compound; symmetry; case; functional; remark; surface energy σ [J/m2]
Li2Y4InGe4; C2/m; (311) surface; r2SCAN meta-GGA; -; 1.0
ordered AgInSe0.5S1.5(20-1) surface; No. 5; -; r2SCAN meta-GGA; -; 0.4
Ag2S; Cmcm; (130) surface; r²SCAN+rVV10; -; 0.7
VW2Mo2(001) surface; No. 12; -; r2SCAN meta-GGA; -; 3.6
TaW7(211) surface; No. 229; -; r2SCAN meta-GGA; -; 3.7
Mg3Ag4(112) surface; No. 139; -; r2SCAN meta-GGA; -; 1.0
Rb3CuSe2; R-3c; (21-31) surface; r²SCAN+rVV10; may be polar; 0.4
ThHg2; P63/mmc; (10-12) surface; r²SCAN+rVV10; -; 1.2
Fe4Zn(12-35) surface; No. 166; -; r2SCAN meta-GGA; -; 2.3
ordered Cd0.5Zn0.5Te(110) surface; No. 122; -; r2SCAN meta-GGA; -; 0.3
Ti3SnO8(11-1) surface; No. 3; -; r2SCAN meta-GGA; -; 1.2
BaTe2O6(021) surface; No. 63; -; r2SCAN meta-GGA; may be polar; 0.8
double perovskite YNMO(111) surface; -; -; r²SCAN+U; -; 1.6
ordered SnTe0.8S0.2(11-20) surface; No. 160; -; r²SCAN+rVV10; -; 0.4
HfRu6P4(21-31) surface; No. 187; -; r2SCAN meta-GGA; -; 2.2
BaSn2O5(111) surface; No. 55; -; r2SCAN meta-GGA; -; 1.1